{"formula": "gas-phase ZnCl2(NH3) fragmenting into ZnCl(NH3) and atomic chlorine", "xc": "B2GP-PLYP-D3(BJ)//ωB97X-D3(BJ)", "remark": "not checked against measurements", "bond strength (BDE, 0 K) [eV]": 4.60}
{"formula": "gas-phase dissociation SiMeI3 → SiMeI2 + I", "xc": "PBE0-D3(BJ)//ωB97X-D3(BJ)", "remark": "not checked against measurements", "bond strength (BDE, 0 K) [eV]": 3.02}
{"formula": "Zn–O2CH bond cleavage in gas-phase Zn(O2CH)", "xc": "r2SCAN-D4//ωB97X-D3(BJ)", "remark": "not checked against measurements", "bond strength (BDE, 0 K) [eV]": 2.10}
{"formula": "gas-phase GeH2Cl2 fragmenting into GeHCl2 and atomic hydrogen", "xc": "CCSD(T)//ωB97X-D3(BJ)", "remark": "not checked against measurements", "bond strength (BDE, 0 K) [eV]": 3.48}